Simulation summary

Crystal; Case; Theory; Remark; Number of broken back bonds in the cell
molybdenum (100) surface, bare before adsorption, with 1.3 × 10¹⁴ Cl atoms/cm² adsorbed; cell area 0.79 nm²; r2SCAN+rVV10; "a rebuilt layer, which a real surface needn't reach; r2SCAN+rVV10's magnetism here may be an artefact"; 2